Formula  Space group  System  Method  Remark  Result  experiment
WB5  P-6m2  -  r2SCAN meta-GGA  -  density 8.02 g/cm³; energy above competing phases 31 meV/atom; cohesive energy 6.66 eV/atom; states at Fermi level 0.17 per eV per atom  -
MgO2H2  P4_12_12, no. 92  -  r2SCAN+D3  -  energy of formation -1.87 eV/atom  MgO2H2 (trigonal, P-3m1): formation enthalpy = -925 kJ/mol, or -1.92 eV/atom
HBSO5  I212121  -  GGA-PBE  -  volume 11.3 Å³/atom  -
W3CrSi8  P4/mmm  -  r2SCAN meta-GGA  -  bulk modulus 227 GPa  -
VTaO5  Pnma, no. 62  -  r2SCAN+U  -  shear modulus 47.5 GPa; Young's modulus 126 GPa  -
WTe2Cl4  Cm  no spin  r2SCAN+D4  -  energy of formation -0.59 eV/atom  -
CuNaSb  P6_3/mmc, no. 194  -  r2SCAN meta-GGA  -  density 4.79 g/cm³; energy above competing phases 119 meV/atom; cohesive energy 2.69 eV/atom; states at Fermi level 0.67 per eV per atom  -
AlScCs2S4  C2, no. 5  -  HSE06 hybrid DFT  -  calculated least direct gap 4.00 eV; density 2.85 g/cm³  -
Rb2Al2Se3S  C2/c  -  HSEsol  -  calculated least direct gap 3.46 eV; density 3.64 g/cm³  -
CsCuTe  P63/mmc  -  HSEsol  -  volume 32.6 Å³/atom  -
CaNa2SbH  P4/mmm, no. 123  -  DD-r2SCANH with spin-orbit coupling  -  calculated band gap 1.37 eV  -
Cs2PdSbP  P21/m  -  r2SCAN meta-GGA  -  density 4.86 g/cm³; energy above competing phases 26 meV/atom; cohesive energy 2.90 eV/atom  -
BiKF4  P2_1, no. 4  -  r2SCAN meta-GGA  -  volume 15.6 Å³/atom  -
ReZrB  Pmma, no. 51  -  r2SCAN meta-GGA  -  bulk modulus 236 GPa  -
BeRe2Si3  P4mm, no. 99  -  r2SCAN meta-GGA  -  volume 12.3 Å³/atom  -
La2SeS2  P-3m1, no. 164  compare: structure  RPBE against the same structure  -  energy in RPBE above the lower structure in its try's report -11 meV per atom  -
ULi3O4  I4/mmm, no. 139  -  r2SCAN meta-GGA  -  shear modulus 69 GPa; Young's modulus 170 GPa  -
Zn5Ir2Co  Pbam, no. 55  -  r2SCAN+rVV10  -  energy of formation -0.16 eV/atom  -
S8N4F8  I-4, no. 82  -  PBE+D3  -  net moment 0.00 μB/atom  -
AuK3Se2  R-3c, no. 167  -  HSE06 hybrid DFT  -  calculated band gap 3.06 eV  -
MoMn2F7  C2, no. 5  -  r2SCAN meta-GGA  -  volume 13.7 Å³/atom  -
Os3TaSiB  P-62m, no. 189  compare: mixture  GGA-PBE  -  volume in PBE 12.96 Å³ per atom; formation energy in PBE -0.401 eV per atom  -
TiVO3  R-3  -  r2SCAN linear response  -  magnon bandwidth by linear response 196 meV  -
AlCsTe2  I-42d, no. 122  -  HSEsol  -  calculated least direct gap 3.03 eV; density 4.48 g/cm³; energy above competing phases 56 meV/atom  -
CuCrZrSe4  Imma  -  r2SCAN+rVV10  -  largest atomic moment 2.92 μB; magnetisation 0.00 T; size of the spin polarisation at Fermi level 0.0 %; lead of parallel spins over the best other order -11 meV per magnetic atom  -
Nb3N5  Pnma, no. 62  -  r2SCAN meta-GGA  -  shear modulus 144 GPa; Young's modulus 373 GPa  -
Co4Ba11O20  P422, no. 89  -  r2SCAN+U  the magnetic order is undecided  net moment 0.06 μB/atom  -
AlAgCl4  P-42c, no. 112  -  HSE06 hybrid DFT  -  net moment 0.00 μB/atom  -
Ti2SrO4  Cmcm, no. 63  -  r2SCAN+U  -  volume 11.8 Å³/atom  -
SnCu2S4  R-3m, no. 166  -  HSE06 hybrid DFT  -  calculated band gap 0.00 eV  -
SnWO4  C2/c  -  r2SCAN meta-GGA  -  net moment 0.00 μB/atom  -
TiLa2SeS4  Pmc2_1, no. 26  -  r2SCAN+rVV10  -  density 5.00 g/cm³; energy above competing phases 15 meV/atom; cohesive energy 5.66 eV/atom  -